DFT results

Formula & Space group & System & Theory & Remark & Result \\
\hline
Ti substituting for Si at the coincidence interface of C54 TiSi2(001) with Ta-terminated WC-type TaN(0001) & - & 1 antisite per 1.38 nm², 7:19 surface-cell coincidence, twist 4.2°, TaN strain -1.2% and -1.8%, axes set so that a < b < c & r2SCAN meta-GGA & this method missed its lab check; an idealized interface, with no sites tried inside the TaN; the host has moments that may be an artifact; the conductor would break within itself first & change in work of separation per antisite atom from the Rice–Wang model, antisite on the TaN fracture surface, negative for embrittlement 0.33 eV; work-of-separation change per unit area with the antisite atom on the TaN fracture surface 0.04 J m⁻² \\
the aqueous cleavage of the Hf-O bond of HfF3-OSi(OH)3 (a cluster model of a silicate of Hf) by HF & - & 3 further explicit waters, etchant at 1 mol/L, a path on which the metal first binds the new group & ωB97M-V/C-PCM//B3LYP-D4 & this method missed its lab check; the change with temperature is unreliable; the metal has fewer neighbors than in many solids, so may react far more easily than its film; the metal may hold too few waters; ωB97M-V's barriers on metals are below measured ones; forms with a further bridge, which can be much lower, were left out & log10 of the reaction rate per bond in 1/s from the Eyring equation at 80 °C with 1 M etchant 8.2 \\
atomic H coadsorbed with 3.9 preadsorbed F atoms per nm² on Ir(111) & - & surface cell area 1.03 nm² & optB88-vdW//rev-vdW-DF2 & the same calculation in rev-vdW-DF2 missed its lab check on clean surfaces & formation energy with H$_{2}$(g) as the reference state -0.46 eV; change in adsorption energy relative to the clean surface (positive = weaker binding) 0.01 eV \\
gaseous Al(MeCp)Cl2 & - & 10 Pa mixed with 100 Pa of N$_{2}$ & unimolecular rate theory on PBE0-D3(BJ) & the same calculation in ωB97M-V missed its lab check on main-group rates & upper-limit log10 k$_{tot}$ (k$_{tot}$ in s⁻¹), single-step unimolecular dissociation, all channels, 100 °C -16.7; upper-limit log10 k$_{tot}$ (k$_{tot}$ in s⁻¹), single-step unimolecular dissociation, all channels, 200 °C -10.4; upper-limit log10 k$_{tot}$ (k$_{tot}$ in s⁻¹), single-step unimolecular dissociation, all channels, 300 °C -6.3; upper-limit log10 k$_{tot}$ (k$_{tot}$ in s⁻¹), single-step unimolecular dissociation, all channels, 400 °C -3.4; temperature at which the upper bound on the total single-step unimolecular decomposition rate constant reaches 0.01 s⁻¹ 460 °C \\
OH-terminated m-ZrO$_{2}$($\bar{1}$11) (4.5 bridging OH nm⁻²) & - & O atom (in C9H17N2O3Zr; bonded to O and C; one of 2 alike) of the adsorbed product of the step O-Zr(C5H5)(NMe2)2* + O3 → O-Zr(NMe2)2(C5H5O3)* (earlier: ZrCp(NMe2)3 binds at O-H and loses NMe2 as HNMe2), surface coverage 0.75 nm⁻² & r2SCAN ΔSCF on r2SCAN+rVV10 geometries & not checked against measurements; the product may have lower forms; less sure, as electrons probably drifted into a level that the hole pulls down & ΔBE(O 1s) vs. O bonded to O in O$_{3}$(g) -3.68 eV; O 1s final-state shift with respect to O bound to O in gas-phase O$_{3}$ -2.04 eV \\
Hf$_{5}$GaSn$_{3}$ & P6$_{3}$/mcm, hexagonal & r²SCAN geometry & DFT (PBEsol) & - & ballistic conductance per unit area across the (0001) plane 0.499 ×10¹⁵ S/m²; ballistic conductance per unit area across the (10$\bar{1}$0) plane 0.260 ×10¹⁵ S/m²; ballistic conductance per unit area across the (11$\bar{2}$0) plane 0.263 ×10¹⁵ S/m²; ballistic conductance per unit area across the (10$\bar{1}$1) plane 0.439 ×10¹⁵ S/m² \\
reaction Rh(cod)(Cp)* → Rh(Cp)* + cod* on Rh(211) & - & cod: 1,5-cyclooctadiene & RPBE//rev-vdW-DF2 & this method puts whole depositions too far uphill & reaction energy E$_{rxn}$, non-interacting separate adsorbates -2.24 eV \\
loss of one N atom from adsorbed CH$_{3}$N to the Ni/Si-terminated NiSi(111) surface, leaving CH$_{3}$* and N* & - & - & rev-vdW-DF2 & - & C–N distance in the transition state, breaking bond 2.07 Å; modulus of the imaginary harmonic frequency of the transition structure on a rigid slab 562 1/cm; q$_{Bader}$(ads) at the TS -1.79 e; zero-point energy contribution to the forward activation barrier -0.12 eV \\
CuAl$_{2}$ & I4/mcm, tetragonal & exchange of a host Al atom with a neighboring Al vacancy, 2.7 Å hop along (-0.32, -0.32, 0) in fractional coordinates & r2SCAN meta-GGA & not checked against measurements & migration energy E$_{m}$ 0.53 eV \\
one Cr atom on free-standing monolayer 1T-PtSe2 with one Se vacancy in the upper face & - & where it lands from below & r2SCAN+rVV10 & - & Bader charge of Cr 0.80 e; shortest Cr–Se distance d$_{min}$ 2.51 Å \\
amorphous phase of InGaZnO$_{4}$ (270 K/ps quench) & - & Zn atom (bonded to 4 O at 1.87 to 2.01 Å), no defects, quench #3 & r2SCAN with semicore states & such values missed their lab check; a learned potential made the glass & ⁶⁷Zn NMR quadrupolar coupling parameter C_Q -22.3 MHz \\
Os & P6$_{3}$/mmc, hexagonal & suspended 1.16 nm diameter [10$\bar{1}$0]-oriented nanowire, 36 atoms per unit cell & RPBE on rescaled r2SCAN geometries & functionals differ widely on its moments & largest atomic moment, m$_{max}$ 0.24 Bohr magnetons; lowest site magnetic moment (largest moment taken as positive) 0.00 Bohr magnetons; summed site magnetic moments Σm_i per 36-atom cell 1.78 Bohr magnetons \\
one Cl atom on free-standing graphene with a single C vacancy & - & - & rev-vdW-DF2 on r2SCAN+rVV10 geometries & r2SCAN+rVV10 missed the one such barrier measured; the atom probably desorbs more easily than it passes; partly strain, at r2SCAN+rVV10's lattice constant & energy barrier for passing through the sheet from the landing site 4.25 eV \\
the reaction cyclo[CH2CH2CH2CH2CH2]* → cyclo[CH2CH2CH2CH2CH]* + H* on Mo/N-terminated β-Mo2N(001) & - & - & optB88-vdW//rev-vdW-DF2 & not checked against measurements & reaction energy E$_{rxn}$, non-interacting separate adsorbates -0.12 eV \\
clean Ru(0001) & - & reaction C4H10O3P* + H2 → BuPO3H2 + H* at a full inhibitor layer of butylphosphonic acid (bound by BuPO3H2 → PC4H10O3* + ½ H2; 5.7 per nm²), lateral cell area 1.57 nm², under 10 Pa of gas & transition-state theory on rev-vdW-DF2//r2SCAN+rVV10 & r2SCAN+rVV10 missed its lab check on layers' densities and losses; includes a rearrangement of the surface; other bonds change too & log10 of the site-normalized net reaction rate in s⁻¹ at 150 °C, with competing channels neglected -6.1; log10 of the site-normalized net reaction rate in s⁻¹ at 250 °C, with competing channels neglected -4.6; log10 of the site-normalized net reaction rate in s⁻¹ at 350 °C, with competing channels neglected -3.5; log10 of the site-normalized net reaction rate in s⁻¹ at 450 °C, with competing channels neglected -2.8 \\
antipolar orthorhombic (Pbca) HfO2 with Ce on 3.12% of the cation sites & - & stress-free, one quasi-random Hf31CeO64 cell & DFT-LDA & not checked against measurements & computed band gap (counting any defect levels) 2.33 eV \\
bismuth at the [1$\bar{1}$0] tilt Σ11 (113) symmetric coincidence-site-lattice grain boundary in FCC Cu & - & replacing the most tightly squeezed copper atom, one solute atom for every 0.85 nm² & r2SCAN meta-GGA & this method missed its lab check & energy of the segregated solute minus that of the solute on a substitutional site in bulk Cu 0.01 eV \\
amorphous SiO$_{2}$ with 4.1 × 10¹⁴ Si-CH$_{3}$ groups/cm² & - & etch step (*O)2Si(CH3)2 + H2O(g) → (*O)2Si(CH3)(OH) + CH4(g) (H2O replacing CH3), cleavage of the 1.85 Å bond of the Si initially coordinated by O at 1.64 and 1.65 Å and C at 1.84 and 1.85 Å, cell area 1.45 nm² & transition-state theory on r2SCAN+rVV10 & this method missed its lab check on barriers; may include the release of crowding strain; one patch of a glass that a learned potential made; one site of one small amorphous model & log10 of the elementary-step rate per free surface site in s⁻¹ from the gas at p = 1 Torr and T = 25 °C -27.8; log10 of the elementary-step rate per free surface site in s⁻¹ from the gas at p = 1 Torr and T = 250 °C -15.0; log10 of the elementary-step rate per free surface site in s⁻¹ from the gas at p = 1 Torr and T = 600 °C -8.1; log10 of the forward rate constant (s⁻¹) at 25 °C, starting from the adsorbed reactant -24.2; log10 of the forward rate constant (s⁻¹) at 250 °C, starting from the adsorbed reactant -9.2; log10 of the forward rate constant (s⁻¹) at 600 °C, starting from the adsorbed reactant -1.3 \\
single Cu adatom on monolayer MoS2 under 3% of biaxial tension & - & - & DFT (PBEsol) & the same calculation in r2SCAN+rVV10 missed its lab check on barriers & E$_{a}$ for hopping along the fast-diffusion direction 0.380 eV \\
gaseous As(vinyl) & - & name: vinylarsenic & binary-encounter-Bethe (BEB) theory on Hartree-Fock orbitals with an ωB97M-V threshold & not checked against measurements & ionization rate constant K$_{iz}$ for Maxwellian electrons at T$_{e}$ = 2 eV 4.9e-16 m³/s; ionization rate constant K$_{iz}$ for Maxwellian electrons at T$_{e}$ = 3 eV 3.2e-15 m³/s; ionization rate constant K$_{iz}$ for Maxwellian electrons at T$_{e}$ = 5 eV 1.7e-14 m³/s; ionization rate constant K$_{iz}$ for Maxwellian electrons at T$_{e}$ = 10 eV 7.3e-14 m³/s \\
cubic perovskite CsHgCl$_{3}$ & - & r²SCAN geometry & r2SCAN meta-GGA & without dispersion, so weakly bound layers or chains may lie too far apart; its Fermi surface is small, so slight doping could change this greatly; it has a gap, or nearly one, in some functional, so may be no metal & ballistic conductance per unit area across the (001) plane 0.00894 ×10¹⁵ S/m²; ballistic conductance per unit area across the (110) plane 0.00976 ×10¹⁵ S/m²; ballistic conductance per unit area across the (111) plane 0.00984 ×10¹⁵ S/m² \\
monoclinic HfO$_{2}$ & - & zirconium on the hafnium site complexed with a hydrogen interstitial defect, total spin moment of 1 μB in the 0 charge state and 0 μB in the -1 charge state, with a metastable structure in the 0 charge state & HSE06 hybrid DFT & one charge is never the lowest (negative U); such values missed their lab check & emission linewidth at 0 K for electron capture by the 0 charge state 0.64 eV \\
O vacancy in amorphous In–Ga–Zn–O with a cation ratio In:Ga:Zn of 5:1:6 & - & realization no. 4 of the 162-atom cell, electron chemical potential at the CBM, atomic reference ½O$_{2}$ & HSE06 hybrid DFT & a learned potential made the glass; not checked against measurements & combined formation (lowest) and long-range migration energy, E$_{f}$ + E$_{b}$, in the +2 charge state 3.41 eV \\
Mo & Im$\bar{3}$m, cubic & substitutional La on the Mo site at the maximum of the generalized stacking fault energy (GSFE) curve for 1/2[11$\bar{1}$] slip on the (112) plane & r2SCAN meta-GGA & not checked against measurements & segregation energy at the site closest to the fault plane (negative = bound) -1.630 eV \\